DFT results

- one fluorine atom introduced into the amorphous WN structure, in one cell, at the most stable site, with nearby atoms W 2.15, W 2.15, W 2.26, N 2.39, N 2.41, N 2.41 Å away: DFT (r2SCAN) (remark: a learned potential made the glass) vibrational frequency of F in the fixed host (lowest of three modes) 310 cm⁻¹, vibrational frequency of F in the fixed host (middle of three modes) 343 cm⁻¹, vibrational frequency of F in the fixed host (highest of three modes) 450 cm⁻¹
- one fluorine atom introduced into the amorphous MoN structure, in one cell, at the highest saddle of the easiest endless path, with nearby atoms Mo 2.11, Mo 2.17, Mo 2.23, N 2.25 Å away: DFT (r2SCAN) (remark: a learned potential made the glass; no mode is imaginary here, as the unstable one also moves the host) vibrational frequency of F in the fixed host (lowest of three modes) 201 cm⁻¹, vibrational frequency of F in the fixed host (middle of three modes) 292 cm⁻¹, vibrational frequency of F in the fixed host (highest of three modes) 525 cm⁻¹
- fluorine interstitial in the subsurface region of C54-TiSi$_2$(111) (Si-terminated), axes a < b < c, the most weakly bound atom of an adsorbed layer of 4.4 F atoms/nm² (3 per cell), with the others left on the surface, most stable site 2.15 to 4.3 Å deep: rev-vdW-DF2 (remark: the clean surface is partly reconstructed) vibrational frequency of F in the fixed host (lowest of three modes) 224 cm⁻¹, vibrational frequency of F in the fixed host (middle of three modes) 277 cm⁻¹, vibrational frequency of F in the fixed host (highest of three modes) 381 cm⁻¹
- one fluorine atom introduced into the amorphous Ta$_{36}$Si$_{14}$N$_{50}$ structure, in one cell, at the most stable site, with nearby atoms Si 1.70, Ta 2.20, N 2.45 Å away: DFT (r2SCAN) (remark: a learned potential made the glass) vibrational frequency of F in the fixed host (lowest of three modes) 211 cm⁻¹, vibrational frequency of F in the fixed host (middle of three modes) 340 cm⁻¹, vibrational frequency of F in the fixed host (highest of three modes) 552 cm⁻¹
- atomic F on the stepped Mo(321) surface, F adlayer at 5.4 at./nm² (3 at./cell), energetically preferred site of the most weakly held atom, rest of the layer still on the surface: rev-vdW-DF2 vibrational frequency of F in the fixed host (lowest of three modes) 118 cm⁻¹, vibrational frequency of F in the fixed host (middle of three modes) 325 cm⁻¹, vibrational frequency of F in the fixed host (highest of three modes) 453 cm⁻¹